First-principles data

| Formula | Symmetry | Case | Method | Remark | Result |
|---|---|---|---|---|---|
| Hf2Sn2S3Se5 | P3m1 | Hf(i)⁰, 36 atoms per supercell | r²SCAN+D3(BJ) | - | calculated widest band gap in the vicinity of the Fermi level 0.539 eV; calculated energy gap between occupied and unoccupied states 0.000 eV |
| BaMg3 (0001) | P63/mmc | 5.4 Å thin film | SCAN+rVV10 | - | calculated band-gap energy 0.00 eV |
| FeIr2Rh | Pmm2 | - | BEEF-vdW | not the ground state | near-Fermi-level density of states (DOS, window half-width ≈ 0.4 eV) 1.130 states/eV per atom; spin polarization near EF -5.81 %; largest local spin magnetic moment μ_spin 2.544 Bohr magnetons |
| In2GaAl2As5 | C2 | - | SevenNet-0 (machine-learned potential) | without LO-TO splitting | ω_max(Γ) 299 cm⁻¹ |
| vanadium sesquioxide (100) | C2/m | 9.9 Å thin film | TASK | - | near-Fermi-level density of states (DOS, window half-width ≈ 0.2 eV) 0.467 states/eV per atom |
| Mg5Se2S2Te | Cm | - | PET-OMAD-S (machine-learned potential) | - | G_Hill 41.37 GPa; Young's modulus (Voigt–Reuss–Hill average) 102.0 GPa; maximum zone-centre vibrational frequency of the computational cell 303.4 cm⁻¹; enthalpy of mixing ΔH_mix from the I4/m end members Mg5Se4Te and Mg5S4Te 5.186 meV atom⁻¹; isotropic Poisson ratio (VRH) 0.233; polycrystalline longitudinal sound velocity 5.542 km/s |
| Cu2CdSiS2Te2 | Fmm2 | Bi substituting for Te, 1 in 8 | HSE | - | calculated widest band gap in the vicinity of the Fermi level 0.434 eV; calculated energy gap between occupied and unoccupied states 0.000 eV |
| Ti2MoPd (110) | Fm-3m | 4.4 Å thin film | HSE12s | doubtful: it includes the strain energy of another functional's geometry | specific surface energy 2.26 J m⁻² |